DFT results

Within PBEsol, Cu₂CdSnS₂Se₂ [P1, no. 1] (P1 atomic arrangement with 67% mixed pairs) is found to have a volume of 22.3 Å³/atom.
Within LDA, hexagonal CdTe ([112̄0]–[11̄00] shear strain: +3.6%) is found to have a hole mass (harmonic mean over directions) of 0.159 m_e, an energy relative to the unstrained cell of 1.768 meV/atom and a shear stress of 0.469 GPa. Experiment gives unstrained CdTe (zincblende, F-43m) a hole mass of 0.66 m_e.
Within CHGNet 0.3.0 (machine-learned potential), CrSO6 [P4/mmm] is found to have a shear modulus (Hill average) of 59.14 GPa, a Young's modulus (Hill average) of 149.6 GPa, an elastic constant C11 of 347.3 GPa, an elastic constant C12 of -2.69 GPa, an elastic constant C13 of -18.54 GPa and an elastic constant C33 of 339.5 GPa.
NaAlSe2 [I-42d] (on the lattice of AgAlSe2) was studied in PBEsol, where its mean distance to the nearest neighbour equals 2.431 Å and its mean distance from the Na site to its 4 nearest neighbours equals 2.678 Å.